Calculated properties

According to r2SCAN+SOC, orthorhombic La(OH)2Cl (Pnma, no. 62) has a valence spin splitting of 0.00 meV, a valence spin splitting coefficient α of 0.00 eV Å, a conduction spin splitting of 0.00 meV and a conduction spin splitting coefficient α of 0.00 eV Å.
According to r2SCAN+SOC, Se (C2221) has a valence spin splitting of 42 meV, a valence spin splitting coefficient α of 0.43 eV Å and a conduction spin splitting of 68 meV.
According to r2SCAN+SOC, C22H20N2O18U2 (P-1) has a valence spin splitting of 0.00 meV, a valence spin splitting coefficient α of 0.00 eV Å, a conduction spin splitting of 0.00 meV and a conduction spin splitting coefficient α of 0.00 eV Å.
At the r2SCAN+SOC level, tetragonal MgHgZn2S4 (I-42m, no. 121) shows a valence spin splitting of 0.00 meV and a conduction spin splitting of 0.00 meV.
According to r2SCAN+SOC, SrZnAsCl (R-3m) has a valence spin splitting of 0.00 meV, a valence spin splitting coefficient α of 0.00 eV Å, a conduction spin splitting of 0.00 meV and a conduction spin splitting coefficient α of 0.00 eV Å.
At the r2SCAN+SOC level, BBr3 (P63/m) shows a valence spin splitting of 0.00 meV, a valence spin splitting coefficient α of 0.00 eV Å, a conduction spin splitting of 0.00 meV and a conduction spin splitting coefficient α of 0.00 eV Å.
According to r2SCAN+SOC, C14H13N5OZn (P-1) has a valence spin splitting of 0.00 meV, a valence spin splitting coefficient α of 0.00 eV Å, a conduction spin splitting of 0.00 meV and a conduction spin splitting coefficient α of 0.00 eV Å.
At the r2SCAN+SOC level, orthorhombic K2C2O4 (Pbam, no. 55) shows a valence spin splitting of 0.00 meV, a valence spin splitting coefficient α of 0.00 eV Å, a conduction spin splitting of 0.00 meV and a conduction spin splitting coefficient α of 0.00 eV Å.
According to r2SCAN+SOC, HgZnSe2 (Pmn21) has a valence spin splitting of 0.00 meV, a valence spin splitting coefficient α of 0.06 eV Å, a conduction spin splitting of 0.00 meV and a conduction spin splitting coefficient α of 0.23 eV Å.
According to r2SCAN+SOC, orthorhombic KLiMoO4·H2O (Pbca, no. 61) has a valence spin splitting of 0.00 meV, a valence spin splitting coefficient α of 0.00 eV Å, a conduction spin splitting of 0.00 meV and a conduction spin splitting coefficient α of 0.00 eV Å.
According to r2SCAN+SOC, monoclinic W2O3(PO4)2 (P21/m, no. 11) has a valence spin splitting of 0.00 meV, a valence spin splitting coefficient α of 0.00 eV Å, a conduction spin splitting of 0.00 meV and a conduction spin splitting coefficient α of 0.00 eV Å.
At the r2SCAN+SOC level, rhombohedral AgNO3 (R-3c, no. 167) shows a valence spin splitting of 0.00 meV, a valence spin splitting coefficient α of 0.00 eV Å, a conduction spin splitting of 0.00 meV and a conduction spin splitting coefficient α of 0.00 eV Å.
According to r2SCAN+SOC, trigonal NaScSnCl6 (P-31c, no. 163) has a valence spin splitting of 0.00 meV, a valence spin splitting coefficient α of 0.00 eV Å, a conduction spin splitting of 0.00 meV and a conduction spin splitting coefficient α of 0.00 eV Å.
According to r2SCAN+SOC, triclinic LiHg2Br5 (P1, no. 1) has a valence spin splitting of 87 meV and a conduction spin splitting of 0.00 meV.
According to r2SCAN+SOC, orthorhombic SrLa4Al4TiO15 (Cmmm, no. 65) has a valence spin splitting of 0.00 meV, a valence spin splitting coefficient α of 0.00 eV Å, a conduction spin splitting of 0.00 meV and a conduction spin splitting coefficient α of 0.00 eV Å.
According to r2SCAN+SOC, rhombohedral Rb4LiI5 (R-3m, no. 166) has a valence spin splitting of 0.00 meV, a valence spin splitting coefficient α of 0.00 eV Å, a conduction spin splitting of 0.00 meV and a conduction spin splitting coefficient α of 0.00 eV Å.
According to r2SCAN+SOC, Ac2CdOsO8 (P-1) has a valence spin splitting of 0.00 meV, a valence spin splitting coefficient α of 0.00 eV Å, a conduction spin splitting of 0.00 meV and a conduction spin splitting coefficient α of 0.00 eV Å.
At the r2SCAN+SOC level, tetragonal Rb2TlCd2F7 (I4/mmm, no. 139) shows a valence spin splitting of 0.00 meV, a valence spin splitting coefficient α of 0.00 eV Å, a conduction spin splitting of 0.00 meV and a conduction spin splitting coefficient α of 0.00 eV Å.
At the r2SCAN+SOC level, trigonal Pd3As2S8 (P-3m1, no. 164) shows a valence spin splitting of 0.00 meV, a valence spin splitting coefficient α of 0.00 eV Å, a conduction spin splitting of 0.00 meV and a conduction spin splitting coefficient α of 0.00 eV Å.
At the r2SCAN+SOC level, AgPtAuF6 (P-31c) shows a valence spin splitting of 0.00 meV, a valence spin splitting coefficient α of 0.00 eV Å, a conduction spin splitting of 0.00 meV and a conduction spin splitting coefficient α of 0.00 eV Å.
At the r2SCAN+SOC level, trigonal SrInAs (P3m1, no. 156) shows a valence spin splitting of 42 meV and a conduction spin splitting of 27 meV.
According to r2SCAN+SOC, Zr2(AsO4)2(SO4) (Cc) has a valence spin splitting of 0.00 meV, a conduction spin splitting of 17 meV and a conduction spin splitting coefficient α of 0.21 eV Å.
According to r2SCAN+SOC, Cs2CuBr5 (I4mm) has a valence spin splitting of 14 meV, a valence spin splitting coefficient α of 0.15 eV Å and a conduction spin splitting of 18 meV.
At the r2SCAN+SOC level, rhombohedral Mg2PSe (R3m, no. 160) shows a valence spin splitting of 0.00 meV and a conduction spin splitting of 0.00 meV.
According to r2SCAN+SOC, tetragonal CsRbK2OI2 (I4mm, no. 107) has a valence spin splitting of 0.00 meV and a conduction spin splitting of 0.00 meV.
At the r2SCAN+SOC level, rhombohedral Pb3As2Te6 (R-3m, no. 166) shows a valence spin splitting of 0.00 meV, a valence spin splitting coefficient α of 0.00 eV Å, a conduction spin splitting of 0.00 meV and a conduction spin splitting coefficient α of 0.00 eV Å.
At the r2SCAN+SOC level, Rb2SeF6 (P-3m1) shows a valence spin splitting of 0.00 meV, a valence spin splitting coefficient α of 0.00 eV Å, a conduction spin splitting of 0.00 meV and a conduction spin splitting coefficient α of 0.00 eV Å.
At the r2SCAN+SOC level, monoclinic Rb2CaSn2Se4 (C2/m, no. 12) shows a valence spin splitting of 0.00 meV, a valence spin splitting coefficient α of 0.00 eV Å, a conduction spin splitting of 0.00 meV and a conduction spin splitting coefficient α of 0.00 eV Å.
At the r2SCAN+SOC level, hexagonal LuAlO3 (P63/mmc, no. 194) shows a valence spin splitting of 0.00 meV, a valence spin splitting coefficient α of 0.00 eV Å, a conduction spin splitting of 0.00 meV and a conduction spin splitting coefficient α of 0.00 eV Å.
At the r2SCAN+SOC level, monoclinic NaLiSnSe2 (C2/m, no. 12) shows a valence spin splitting of 0.00 meV, a valence spin splitting coefficient α of 0.00 eV Å, a conduction spin splitting of 0.00 meV and a conduction spin splitting coefficient α of 0.00 eV Å.
At the r2SCAN+SOC level, trigonal In2AlF9 (P321, no. 150) shows a valence spin splitting of 0.00 meV and a conduction spin splitting of 0.00 meV.
According to r2SCAN+SOC, tetragonal RhSbO4 (I41md, no. 109) has a valence spin splitting of 0.00 meV, a conduction spin splitting of 0.00 meV and a conduction spin splitting coefficient α of 0.07 eV Å.